Calculated properties

crystal  symmetry  case  method  remark  net spin magnetic moment per cell [μ_B]  largest atomic spin magnetic moment [μ_B]
NaBeSb  No. 194  boron atom occupying a beryllium lattice site (B_{Be}), under -1.6% of biaxial strain in the (0001) plane, 1 in 8  PBEsol+D3  doubtful: the moment doesn't fit the electron count, so bands are partly filled on this k-mesh  0.778  0.065
perovskite lanthanum rhodate  -  strontium atom occupying a lanthanum lattice site (Sr_{La}), 25% Sr  PW91  doubtful  0.221  0.042
CdInAlO₄  No. 160  neutral indium vacancy (V_{In}), 28-atom cell  DFT (PBEsol)  -  2.999  0.349
BaSi₆N₈  No. 44  carbon atom occupying a nitrogen lattice site (C_{N}) (site 3 of 3), 1 in 16  DFT (PBE)  -  1  0.213
ordered GaAs₀.₇₅P₀.₂₅  No. 215  neutral phosphorus vacancy (V_{P}), 32-atom cell  DFT (PBE)  doubtful  0.331  0.037
HfZr2TiO8  Cmm2  neutral O vacancy (site 2 of 4), 24-atom cell  DFT (PBEsol)  doubtful: the moment doesn't fit the electron count, so bands are partly filled on this k-mesh  0.501  0.160
Al2PAs  P3m1  neutral As vacancy, under +1.2% of biaxial strain in the (0001) plane, 36-atom cell  DFT (PBE)  doubtful: the moment doesn't fit the electron count, so bands are partly filled on this k-mesh  0.776  0.031
cubic silicon nitride  -  carbon atom occupying a nitrogen lattice site (C_{N}), 3.12% C  WC  -  1  0.268
aluminum thiophosphate  No. 112  tin atom occupying an aluminum lattice site (Sn_{Al}), 1 in 4  DFT (LDA)  -  0.965  0.240
ScInN2  Pmmn  neutral In vacancy, 32-atom cell  DFT (r2SCAN)  doubtful: the moment doesn't fit the electron count, so bands are partly filled on this k-mesh  2.652  0.236
ordered MoS₀.₂₅Se₁.₇₅  No. 156  neutral molybdenum vacancy (V_{Mo}) (site 2 of 4), 36-atom cell  r²SCAN+rVV10  doubtful: the moment doesn't fit the electron count, so bands are partly filled on this k-mesh  0.625  0.078
2H-tungsten diselenide  -  vanadium atom occupying a tungsten lattice site, 1 in 8  PBEsol+U  doubtful: the moment doesn't fit the electron count, so bands are partly filled on this k-mesh  0.747  0.862